Formula  System  Functional  Remark  Result
CH₃N(CH)CH₃* dissociating to N(CH₃)₂* + CH* on Al/Cu-terminated θ-CuAl₂ (101)  -  rev-vdW-DF2  not checked against measurements  Δ_rE for separately adsorbed species -0.52 eV
reaction Hf(MeCp)* → Hf* + (MeCp)* on Hf/N-terminated HfN(100)  -  rev-vdW-DF2  this method puts whole depositions too far uphill  Δ_rE for separately adsorbed species 1.17 eV
bond cleavage in N₂O* to yield NO* and N* on Mo(110) with an acetylacetonate adlayer of 2.3 ligands nm⁻²  1.75 nm² cell, acac: acetylacetonate  rev-vdW-DF2  not checked against measurements; the layer rearranges into a higher form than its reference, and a lower one may exist; an adsorbed state may be short-lived; it may split as it lands; the layer has a lower arrangement that the search missed  Δ_rE for separately adsorbed species -1.90 eV
dried amorphous SiO2, with strained, exposed Si and 1.4 free OH per nm²  reaction O-H* + SiH3(NiPr2) → O-SiH3* + HNiPr2 (first ligand exchange), slab area 1.45 nm² per cell  rev-vdW-DF2//r²SCAN+rVV10  not checked against measurements; one patch of a glass that a learned potential made  energy of reaction ΔE_r (reactants and products both separated) -0.76 eV; overall reaction energy at the most favourable site found (isolated reactants → isolated products) -0.82 eV; reaction energy from isolated reactants to adsorbed products (before desorption) -1.41 eV; desorption energy of the gas-phase product 0.64 eV
the reaction SiH2CH3* → CH3* + SiH2* on Mo/Si-terminated tetragonal MoSi2(110)  -  RPBE//rev-vdW-DF2  not checked against measurements  Δ_rE for separately adsorbed species 0.42 eV
Ta(110) at a terrace loading of 0.8 Cl/nm²  etch step *TaCl2 + *Cl → TaCl3(g) (the Ta is an adatom, and takes Cl from the terrace), 1.23 nm^2 surface supercell  r²SCAN+rVV10  not checked against measurements  ΔE_r for forming the separated products 5.76 eV; reaction energy with the product kept adsorbed in its lowest-energy geometry found 0.24 eV; desorption energy of the gaseous product from its lowest adsorbed form found 5.51 eV
reaction Al(N(CH3)2)(C2H5)2* → Al(N(CH3)2)(C2H5)* + C2H5* on Al-terminated D023-ZrAl3(110)  -  r²SCAN+rVV10//rev-vdW-DF2  this method puts whole depositions too far uphill  Δ_rE for separately adsorbed species -0.08 eV
reaction Al(acac)I* → Al(acac)* + I* on Al-terminated Ni2Al3(10-11)  acac: acetylacetonate  RPBE//rev-vdW-DF2  this method puts whole depositions too far uphill  Δ_rE for separately adsorbed species -0.06 eV